Computed values

Calculations on interstitial Zn near the interface of amorphous SiO2 on amorphous InGaZnO4 (model 2) (3.9 Å into the amorphous SiO2 from interface 2, bonded to 3 O at charge +2, unbonded at charge 0) with TASK (remark: one site in one model; one charge is only metastable; not converged with the cell's size; its depth differs with its charge; the same calculation in HSE06 missed its lab check) yield a thermodynamic transition level ε(+2/+1) relative to the valence band maximum of amorphous InGaZnO4 of 2.82 eV and a thermodynamic transition level ε(+2/0) relative to the valence band maximum of amorphous InGaZnO4 of 3.00 eV.
Calculations on Ga impurity at the bcc-Mo Σ11(332)[1-10] STGB (lowest-energy site, one solute atom per 0.93 nm²) with DFT (r2SCAN) yield a shortest Ga-Mo distance from the solute of 2.55 Å, an atoms-in-molecules (AIM) charge of the Ga solute atom of -0.42 e and an atomic volume of the Ga solute (Voronoi) of 15.6 Å^3.
Calculations on the pre-reaction complex of the gas-phase protolysis WOF4 + CH3SH → WO(CH3S)F3 + HF (2S+1 = 1) with PBE0-D3(BJ)//ωB97X-D3(BJ) (remark: not checked against measurements) yield an enthalpy at 298 K with respect to the infinitely separated reactants of -63.1 kJ/mol.
Calculations on the reaction 1/3 [CuCl]3(g) + 1/2 SiH4(g) → Cu(s) + 1/2 SiCl2(g) + H2(g) with ωB97M(2) with measured sublimation enthalpies (remark: the same calculation in ωB97M-V missed its lab check) yield a reaction enthalpy at 298 K of 0.10 eV.
With HSE06 ΔSCF, we obtain for an added Si atom (bonded to 3 N at 1.88 to 1.93 Å; 0.6 Å into the GaN from the interface at the Ga face (0001) of GaN) at a Ga dangling bond (backed by three N) with Si in place of the Ga (charge 0; 0.6 Å into the GaN from the interface at the Ga face (0001) of GaN) in a stack of GaN capped with SiO2 on its polar surfaces (remark: atoms' shifts narrowly missed their lab check; one small model of the interface; the frozen core made Si's shifts 12% too large in test molecules; includes this model's interface dipole) a core-level shift (CLS) of Si 2p from its mean binding energy inside the pristine (defect-free) amorphous SiO2 of -2.50 eV.
Calculations on a Zn atom (bonded to 4 O; 3.20 Å from the defect) at interstitial H (charge +1; as a hydroxyl; nearest metals Zn at 2.5 Å, In at 2.6 Å, In at 2.7 Å, In at 3.1 Å and Zn at 3.1 Å) in amorphous In-Zn oxide (In:Zn = 2:1) with DFT (r2SCAN) (remark: such values missed their lab check; a learned potential made the glass; includes a lasting rearrangement of the glass) yield a C_Q(⁶⁷Zn) of -22.5 MHz and an electric field gradient asymmetry parameter of 0.87.
Calculations on a Si dangling bond back-bonded to three O atoms near the interface of SiO2 on Si0.75Ge0.25(110) strained to Si (4.3 Å into the amorphous SiO2 from interface 2, total charge 0, reaction: Si-H + HCl → Si-Cl + H2) with HISS (remark: one path at one site in one model; an end point may not be fully relaxed; the reactants have a lower arrangement; not checked against measurements) yield an EIS − [E(neutral passivated site) + E(HCl, gas)] of 1.15 eV.
Calculations on an Al–Be defect pair (Al_Ga–Be_Ga) in hexagonal GaN (charge 0, spin 1/2, about Cs symmetry, nucleus: Ga with 4 N at 1.93 to 1.95 Å, 1.94 Å from the atom with the most spin, mean of 2 alike) with DD-PBE0 on HSE06 geometries (remark: the isotropic part lacks core polarization) yield a ⁶⁹Ga isotropic hyperfine coupling of -91.2 MHz and a dipolar hyperfine coupling T(⁶⁹Ga) (A∥ = A_iso + 2T) of -0.69 MHz.